Computed values

| Formula | Symmetry | Case | Theory | Remark | Result |
|---|---|---|---|---|---|
| alpha-gallium nitride | - | point defect B_Ga, charge +1, spin 1/2, about C3v symmetry, nucleus: Ga with 4 N at 1.93 to 2.05 Å, 5.2 Å from the atom with the most spin, mean of 3 alike | DD-PBE0 on HSE06 geometries | - | e²qQ/h for ⁶⁹Ga 24.6 MHz; Voronoi atomic spin population ρ 0.001 electrons |
| gas-phase dissociative electron attachment e⁻ + SnCl2(SMe2) → SnCl2⁻ + Me2S | - | - | B2GP-PLYP-D3(BJ)//ωB97X-D3(BJ) | not checked against measurements | thermochemical threshold at 0 K -0.64 eV |
| an O vacancy in amorphous InGaZnO4 (cooled at 3 K/ps) | - | 168-atom sample no. 1 | DFT-r2SCAN | a learned potential made the glass; not checked against measurements | macroscopic migration barrier, highest saddle on the easiest long-range path minus deepest-site energy, q = +2 1.55 eV |
| antimony incorporated at one Si lattice site 0.5 Å beneath the Si-terminated (112) surface of MoSi2 (tetragonal) | - | - | rev-vdW-DF2 | - | height of the antimony atom over the uppermost atoms of the pristine surface 0.01 Å; Sb displacement from the ideal lattice site 0.48 Å; nearest-neighbor Sb–Si distance 2.81 Å; nearest-neighbor Sb–Mo distance 2.83 Å; net charge on antimony (Bader partitioning) -0.07 e; greatest distance moved by a host atom 0.56 Å |
| gas-phase ligand-exchange reaction ZnCl2 + AlI3 → ZnClI + AlClI2 | - | - | PBE0-D3(BJ)//ωB97X-D3(BJ) | not checked against measurements | reaction enthalpy ΔHr (298 K) -31.8 kJ/mol |
| diamond-cubic germanium | Fd-3m | point defect N_Ge, total spin moment of 0 μB in the +1 charge state and 1 μB in the 0 charge state | DD-r²SCAN | such values missed their lab check | E_rel (q = +1, from the q = 0 geometry) 0.03 eV; electron–phonon coupling strength (Huang–Rhys factor) in charge state +1, from the geometry of charge state 0 1.5; 1D effective phonon energy ħΩ, charge +1, +1/0 CCD 19 meV; E_rel (q = 0, from the q = +1 geometry) 0.03 eV; electron–phonon coupling strength (Huang–Rhys factor) in charge state 0, from the geometry of charge state +1 1.5; 1D effective phonon energy ħΩ, charge 0, +1/0 CCD 19 meV |
| 3-hexyne adsorbed on hydroxylated monoclinic ZrO2(-111), with 4.5 bridging OH per nm² | - | coverage 0.75 per nm², intact | HSE06-D3//r²SCAN+rVV10 | not checked against measurements | binding energy to the surface (negative if bound) -0.95 eV |
| the reaction Al(CH3)3F* + TiF3* → Al(CH3)2F* + Ti(CH3)F3* on Al-terminated γ-TiAl(110) | - | - | harmonic transition-state theory on r²SCAN+rVV10//rev-vdW-DF2 | the same calculation in rev-vdW-DF2 missed its lab check on barriers; the slab's lower magnetic state isn't used | log10 kb (s⁻¹ per site, unit coverages) at 300 °C -0.6 |
| tetragonal perovskite barium titanate | - | point defect C_Ba | DFT-HSE06 | the perfect host is probably unstable at 0 K | shortest C–O bond length, q = +2 1.27 Å; C off-site displacement, q = +2 1.71 Å; shortest C–O bond length, q = 0 1.35 Å; C off-site displacement, q = 0 1.32 Å |
| antipolar orthorhombic (Pbca) ZrO2 with Mg on 3.12% of the cation sites and compensating vacancies on 1.56% of the O sites | - | clamped to the polar phase's (001) plane at 0% biaxial strain, in its own lowest orientation, one quasi-random Zr31MgO63 cell | HSE06 on r²SCAN+rVV10 geometries | not checked against measurements | ΔE relative to the polar Pca2_1 film -3.1 meV per formula unit |
| zinc blende aluminum antimonide | - | point defect As_Sb, zero net charge | DFT-r2SCAN | - | onsite force constant Φii of the arsenic atom along any direction 9.0 eV/Å² |
| fluorinated α-Al2O3(0001), with 15.3 bridging F per nm², after replacing 1.5 O per nm² by 2 F each | - | removal of one surface atom as AlF3(g), 1.37 nm² cell | RPBE//r²SCAN+rVV10 | not checked against measurements; a rebuilt layer, which a real surface needn't reach; an upper bound | energy cost of removal at the easiest site found, with any ligands abstracted from the surface 1.90 eV |